- Sc8Ni6InSn [P2/m]: DFT-LDA (remark: doubtful: it includes the strain energy of another functional's geometry) alloy formation enthalpy from the R3̄m parent compounds Sc₄Ni₃In and Sc₄Ni₃Sn -1.231 meV atom⁻¹